DFT results

Formula  Symmetry  System  Functional  Remark  E_f [eV/atom]
InCuAg2  #156  -  r2SCAN meta-GGA  -  0.12
Al5Cu3NiPt  #8  -  PET-OMat-S (machine-learned potential)  -  -0.46
CuPdV3  #107  -  SCAN  doubtful: it includes the strain energy of another functional's geometry  -0.14
ordered Cd0.875Zn0.125Se0.125Te0.875  #160  -  HSE06 hybrid DFT  doubtful: it includes the strain energy of another functional's geometry  -0.60
okayamalite (Ca2B2SiO7)  -  -  DFT-LDA  doubtful: it includes the strain energy of another functional's geometry  -3.19
ZrRhGa  P-6m2  -  DFT (PBEsol)  -  -0.76
Cu3IrSc4  #139  I4/mmm order with 42% unlike pairs  r²SCAN+rVV10  -  -0.51
BiPt2BaSb  #11  -  DFT (PBEsol)  -  -0.74